1. MgF2(110), ligand transfer F* + SiCl2(CH3)2 → Cl* + SiFCl(CH3)2, which hands Cl to a top Mg atom (originally bonded to 5 F), 1.58 nm² cell: r²SCAN+rVV10 (remark: the ligand ends on another atom) Cl-Mg distance in the product between the atoms that were meant to bond 3.78 Å